DFT results

According to r²SCAN, V₂RuGe (Ama2) has a log moment slope with log volume of 10.0 and a hydrostatic bulk modulus of 222 GPa.
According to r2SCAN+rVV10, NaAg2TcCl8 (P2/m) has a field gradient Vzz (Tc) of 4.39 ×10²¹ V/m², a field gradient's asymmetry (Tc) of 0.30, a quadrupole coupling size (Tc) of 13.7 MHz and a highest NQR line (Tc) of 2.27 MHz.
According to r²SCAN, Ta₃CoAl₂C (Fd-3m) has a mean Bader basin volume (Ta) of 14.9 Å³, a mean Bader basin volume (Co) of 22.1 Å³, a mean Bader basin volume (Al) of 9.0 Å³ and a mean Bader basin volume (C) of 11.1 Å³.
According to r²SCAN, TaMn (Pm-3m) has an interband ε2 (0.5 eV) of 0.45, an interband ε2 (0.75 eV) of 1.3, an interband ε2 (1 eV) of 4.2, an interband ε2 (1.25 eV) of 18, an interband ε2 (1.5 eV) of 26 and an interband ε2 (2 eV) of 35.